Calculations on holes in CuGaI4 [I-4] with HSE06 + spin-orbit coupling yield a maximum S²σ/τ at room temperature of 8.2 ×10¹⁰ W/(m K² s), a maximum S²σ/τ at 600 K of 22 ×10¹⁰ W/(m K² s) and a maximum S²σ/τ at 900 K of 34 ×10¹⁰ W/(m K² s).
Calculations on holes in Ag2HgGeS4 [I-42m] with r2SCAN + spin-orbit coupling (remark: The undoped crystal's own electrons and holes change the coefficient by 10 μV/K or more up to 10¹⁸ per cm³ at 600 K and up to 10¹⁹ at 900 K, and the second set's often at heavier doping and lower temperature too. Those values, of which some even have their sign reversed, hang on the gap, and on giving electrons and holes the same relaxation time. r2SCAN usually makes a gap too narrow. HSE06 gives these bands a gap of 1.22 eV) yield a maximum S²σ/τ at room temperature of 20 ×10¹⁰ W/(m K² s), a maximum S²σ/τ at 600 K of 47 ×10¹⁰ W/(m K² s) and a maximum S²σ/τ at 900 K of 62 ×10¹⁰ W/(m K² s).
Calculations on holes in GeS [P21/m] with r2SCAN + spin-orbit coupling (remark: The undoped crystal's own electrons and holes change the coefficient by 10 μV/K or more up to 10¹⁹ per cm³ at 600 K and up to 10¹⁹ at 900 K, and the second set's often at heavier doping and lower temperature too. Those values hang on the gap, and on giving electrons and holes the same relaxation time. r2SCAN usually makes a gap too narrow. HSE06 gives these bands a gap of 0.47 eV) yield a maximum S²σ/τ at room temperature of 20 ×10¹⁰ W/(m K² s), a maximum S²σ/τ at 600 K of 53 ×10¹⁰ W/(m K² s) and a maximum S²σ/τ at 900 K of 85 ×10¹⁰ W/(m K² s).
Calculations on p-type transport in AgScSe2 (silver scandium selenide) [P-3m1] with r2SCAN + spin-orbit coupling (remark: The undoped crystal's own electrons and holes change the coefficient by 10 μV/K or more up to 10¹⁸ per cm³ at 900 K, and the second set's often at heavier doping and lower temperature too. Those values hang on the gap, and on giving electrons and holes the same relaxation time. r2SCAN usually makes a gap too narrow. HSE06 gives these bands a gap of 1.38 eV) yield a largest ratio of power factor to scattering time at room temperature with a thermopower of at least 100 μV/K in magnitude of 2.3 ×10¹⁰ W/(m K² s).
Calculations on p-type transport in BaCaAl4O8 (barium calcium aluminum oxide) [P-31m] with HSE06 + spin-orbit coupling yield a maximum S²σ/τ at room temperature of 13 ×10¹⁰ W/(m K² s), a maximum S²σ/τ at 600 K of 21 ×10¹⁰ W/(m K² s) and a maximum S²σ/τ at 900 K of 22 ×10¹⁰ W/(m K² s).
With HSE06 + spin-orbit coupling, we obtain for p-type transport in RhF3 (rhodium fluoride) [R-3c] a maximum S²σ/τ at room temperature of 16 ×10¹⁰ W/(m K² s), a maximum S²σ/τ at 600 K of 22 ×10¹⁰ W/(m K² s) and a maximum S²σ/τ at 900 K of 23 ×10¹⁰ W/(m K² s).
Calculations on electrons as charge carriers in Bi2Ge2O7 [C2/m] with r2SCAN + spin-orbit coupling yield a maximum S²σ/τ at room temperature of 3.2 ×10¹⁰ W/(m K² s), a maximum S²σ/τ at 600 K of 8.7 ×10¹⁰ W/(m K² s) and a maximum S²σ/τ at 900 K of 15 ×10¹⁰ W/(m K² s).
With r2SCAN + spin-orbit coupling, we obtain for p-type transport in xenotime YPO4 [I4_1/amd] a maximum S²σ/τ at room temperature of 13 ×10¹⁰ W/(m K² s), a maximum S²σ/τ at 600 K of 42 ×10¹⁰ W/(m K² s) and a maximum S²σ/τ at 900 K of 60 ×10¹⁰ W/(m K² s).
Calculations on holes in SrHfO3 [Cmcm] with r2SCAN + spin-orbit coupling yield a maximum S²σ/τ at room temperature of 22 ×10¹⁰ W/(m K² s), a maximum S²σ/τ at 600 K of 44 ×10¹⁰ W/(m K² s) and a maximum S²σ/τ at 900 K of 53 ×10¹⁰ W/(m K² s).
With HSE06 + spin-orbit coupling, we obtain for p-type transport in olivine-type Ca2SiS4 a maximum S²σ/τ at room temperature of 7.7 ×10¹⁰ W/(m K² s), a maximum S²σ/τ at 600 K of 13 ×10¹⁰ W/(m K² s) and a maximum S²σ/τ at 900 K of 17 ×10¹⁰ W/(m K² s).
With r2SCAN + spin-orbit coupling, we obtain for electrons as charge carriers in LaSr2SbO6 [P2_1/c] a maximum S²σ/τ at room temperature of 9.7 ×10¹⁰ W/(m K² s), a maximum S²σ/τ at 600 K of 29 ×10¹⁰ W/(m K² s) and a maximum S²σ/τ at 900 K of 45 ×10¹⁰ W/(m K² s).
Calculations on p-type transport in InNbO4 (indium niobium oxide) [Pnc2] with r2SCAN + spin-orbit coupling yield a maximum S²σ/τ at room temperature of 16 ×10¹⁰ W/(m K² s), a maximum S²σ/τ at 600 K of 28 ×10¹⁰ W/(m K² s) and a maximum S²σ/τ at 900 K of 34 ×10¹⁰ W/(m K² s).
Calculations on electrons as charge carriers in Sr2ScNbO6 (strontium scandium niobium oxide) [P2_1/c] with r2SCAN + spin-orbit coupling yield a maximum S²σ/τ at room temperature of 28 ×10¹⁰ W/(m K² s), a maximum S²σ/τ at 600 K of 65 ×10¹⁰ W/(m K² s) and a maximum S²σ/τ at 900 K of 95 ×10¹⁰ W/(m K² s).
Calculations on electrons in CaSiTeO6 [P312] with r2SCAN + spin-orbit coupling yield a maximum S²σ/τ at room temperature of 3.2 ×10¹⁰ W/(m K² s), a maximum S²σ/τ at 600 K of 8.5 ×10¹⁰ W/(m K² s) and a maximum S²σ/τ at 900 K of 14 ×10¹⁰ W/(m K² s).
Calculations on p-type transport in Y2ZrO5 (yttrium zirconium oxide) [Pnma] with r2SCAN + spin-orbit coupling yield a largest ratio of power factor to scattering time at room temperature with a thermopower of at least 100 μV/K in magnitude of 9.2 ×10¹⁰ W/(m K² s).
Calculations on electrons as charge carriers in Na3BO3 [P2_1/c] with HSE06 + spin-orbit coupling yield a maximum S²σ/τ at room temperature of 3.0 ×10¹⁰ W/(m K² s), a maximum S²σ/τ at 600 K of 8.3 ×10¹⁰ W/(m K² s) and a maximum S²σ/τ at 900 K of 15 ×10¹⁰ W/(m K² s).
Calculations on electrons as charge carriers in Cs3BAs2 [C2/c] with HSE06 + spin-orbit coupling yield a maximum S²σ/τ at room temperature of 10 ×10¹⁰ W/(m K² s), a maximum S²σ/τ at 600 K of 26 ×10¹⁰ W/(m K² s) and a maximum S²σ/τ at 900 K of 34 ×10¹⁰ W/(m K² s).
Calculations on p-type transport in alpha-BeI2 [Ibam] with r2SCAN + spin-orbit coupling yield a maximum S²σ/τ at room temperature of 7.6 ×10¹⁰ W/(m K² s), a maximum S²σ/τ at 600 K of 19 ×10¹⁰ W/(m K² s) and a maximum S²σ/τ at 900 K of 25 ×10¹⁰ W/(m K² s).
Calculations on holes in LaAg3Se3 [R-3] with HSE06 + spin-orbit coupling yield a maximum S²σ/τ at room temperature of 9.0 ×10¹⁰ W/(m K² s), a maximum S²σ/τ at 600 K of 25 ×10¹⁰ W/(m K² s) and a maximum S²σ/τ at 900 K of 36 ×10¹⁰ W/(m K² s).
Calculations on electrons in Cd4Al6O12Te [I-43m] with r2SCAN + spin-orbit coupling yield a maximum S²σ/τ at room temperature of 2.4 ×10¹⁰ W/(m K² s), a maximum S²σ/τ at 600 K of 6.7 ×10¹⁰ W/(m K² s) and a maximum S²σ/τ at 900 K of 12 ×10¹⁰ W/(m K² s).
Calculations on electrons in SrCaO2 [I41/amd] with r2SCAN + spin-orbit coupling yield a maximum S²σ/τ at room temperature of 10 ×10¹⁰ W/(m K² s), a maximum S²σ/τ at 600 K of 31 ×10¹⁰ W/(m K² s) and a maximum S²σ/τ at 900 K of 55 ×10¹⁰ W/(m K² s).
With r2SCAN + spin-orbit coupling, we obtain for electrons as charge carriers in SnO (tin oxide) [Cmce] a maximum S²σ/τ at room temperature of 11 ×10¹⁰ W/(m K² s), a maximum S²σ/τ at 600 K of 32 ×10¹⁰ W/(m K² s) and a maximum S²σ/τ at 900 K of 59 ×10¹⁰ W/(m K² s).
Calculations on p-type transport in ZnPdF6 (zinc palladium fluoride) [R-3] with r2SCAN + spin-orbit coupling yield a maximum S²σ/τ at room temperature of 18 ×10¹⁰ W/(m K² s), a maximum S²σ/τ at 600 K of 21 ×10¹⁰ W/(m K² s) and a maximum S²σ/τ at 900 K of 20 ×10¹⁰ W/(m K² s).
With r2SCAN + spin-orbit coupling, we obtain for electrons in Pt2Ge3 [Pnma] (remark: The undoped crystal's own electrons and holes change the coefficient by 10 μV/K or more up to 10²¹ per cm³ at 300 K, up to 10²¹ at 600 K and up to 10²¹ at 900 K, and the second set's often at heavier doping and lower temperature too. Those values hang on the overlap, and on giving electrons and holes the same relaxation time) a maximum S²σ/τ at room temperature of 0.43 ×10¹⁰ W/(m K² s), a maximum S²σ/τ at 600 K of 0.70 ×10¹⁰ W/(m K² s) and a maximum S²σ/τ at 900 K of 0.70 ×10¹⁰ W/(m K² s).